DFT results

We ran transition-state theory on ωB97M(2)//PBE0-D3(BJ) on the gas-phase reaction Sn(tBu)(NMe2)3 → SnH(tBu)(NMe2)2 + MeN=CH2 (remark: not checked against measurements) and found that its lg(k∞/s⁻¹) at T = 200 °C is -13.2, its lg(k∞/s⁻¹) at T = 300 °C is -8.5 and its lg(k∞/s⁻¹) at T = 400 °C is -5.2.
We ran transition-state theory on ωB97M-V//PBE0-D3(BJ) on the gas-phase reaction BiH2(NiPr2) → BiH + HNiPr2 (remark: not checked against measurements; the products need a change of spin) and found that its lg(k∞/s⁻¹) at T = 200 °C is -2.0, its lg(k∞/s⁻¹) at T = 300 °C is 0.6 and its lg(k∞/s⁻¹) at T = 400 °C is 2.5.
When the gas-phase reaction GaH2(OMe) → GaH + MeOH is calculated with transition-state theory on PBE0-D3(BJ) (remark: not checked against measurements), the lg(k∞/s⁻¹) at T = 200 °C is -11.0, the lg(k∞/s⁻¹) at T = 300 °C is -6.6 and the lg(k∞/s⁻¹) at T = 400 °C is -3.6.
When the gas-phase reaction In(iPr)Cl2 → InHCl2 + propene is calculated with transition-state theory on r2SCAN-D4//PBE0-D3(BJ) (remark: not checked against measurements), the lg(k∞/s⁻¹) at T = 200 °C is -9.1, the lg(k∞/s⁻¹) at T = 300 °C is -5.2 and the lg(k∞/s⁻¹) at T = 400 °C is -2.4.
When the gas-phase reaction HfCl3(NHEt) → HfHCl3 + HN=CHMe is calculated with transition-state theory on CCSD(T)//PBE0-D3(BJ) (remark: not checked against measurements; the saddle lies below the separated products), the lg(k∞/s⁻¹) at T = 200 °C is -6.4, the lg(k∞/s⁻¹) at T = 300 °C is -3.0 and the lg(k∞/s⁻¹) at T = 400 °C is -0.6.
When the gas-phase reaction Mo(NEtMe)5 → Mo(NHMe)(NEtMe)4 + C2H4 is calculated with transition-state theory on ωB97M-V//PBE0-D3(BJ) (remark: not checked against measurements), the lg(k∞/s⁻¹) at T = 200 °C is -17.7, the lg(k∞/s⁻¹) at T = 300 °C is -12.4 and the lg(k∞/s⁻¹) at T = 400 °C is -8.6.
When the gas-phase reaction MoHF4 → MoF3 + HF is calculated with transition-state theory on r2SCAN-D4//PBE0-D3(BJ) (remark: not checked against measurements; the products need a change of spin), the lg(k∞/s⁻¹) at T = 200 °C is -4.3, the lg(k∞/s⁻¹) at T = 300 °C is -1.1 and the lg(k∞/s⁻¹) at T = 400 °C is 1.1.
We ran transition-state theory on ωB97M(2)//PBE0-D3(BJ) on the gas-phase reaction BCl2(O2CH) → BHCl2 + CO2 (remark: not checked against measurements) and found that its lg(k∞/s⁻¹) at T = 200 °C is -6.2, its lg(k∞/s⁻¹) at T = 300 °C is -3.0 and its lg(k∞/s⁻¹) at T = 400 °C is -0.6.
When the gas-phase reaction ZnMe(OEt) → ZnMe(OH) + C2H4 is calculated with transition-state theory on CCSD(T)//PBE0-D3(BJ) (remark: not checked against measurements), the lg(k∞/s⁻¹) at T = 200 °C is -15.0, the lg(k∞/s⁻¹) at T = 300 °C is -10.0 and the lg(k∞/s⁻¹) at T = 400 °C is -6.5.
We ran transition-state theory on CCSD(T)//PBE0-D3(BJ) on the gas-phase reaction GaMe2(NHEt) → GaMe2(NH2) + C2H4 (remark: not checked against measurements; a lower saddle may have been missed) and found that its lg(k∞/s⁻¹) at T = 200 °C is -18.9, its lg(k∞/s⁻¹) at T = 300 °C is -13.3 and its lg(k∞/s⁻¹) at T = 400 °C is -9.2.
We ran transition-state theory on ωB97M-V//PBE0-D3(BJ) on the gas-phase reaction HfCl3(NiPr2) → HfCl3(NHiPr) + propene (remark: not checked against measurements) and found that its lg(k∞/s⁻¹) at T = 200 °C is -17.4, its lg(k∞/s⁻¹) at T = 300 °C is -11.9 and its lg(k∞/s⁻¹) at T = 400 °C is -8.0.
When the gas-phase reaction Lu(OiPr)3 → LuH(OiPr)2 + Me2CO is calculated with transition-state theory on CCSD(T)//PBE0-D3(BJ) (remark: not checked against measurements; the saddle lies below the separated products), the lg(k∞/s⁻¹) at T = 200 °C is -5.4, the lg(k∞/s⁻¹) at T = 300 °C is -1.1 and the lg(k∞/s⁻¹) at T = 400 °C is 1.9.